DFT results

Compound & Case & Functional & Remark & ¹¹⁵In quadrupolar coupling constant C_Q [MHz] \\
\hline
amorphous InGaZnO4 of low density (5.24 g/cm³) & In atom (bonded to 5 O; 2.76 Å from the defect) at interstitial H (charge +1; as a hydroxyl; nearest metals In at 2.8 Å, Zn at 2.9 Å, In at 3.0 Å, Zn at 3.0 Å and In at 3.1 Å) & LAK on r2SCAN geometries & such values missed their lab check, which had only other elements; a learned potential made the glass; includes a lasting rearrangement of the glass & 179 \\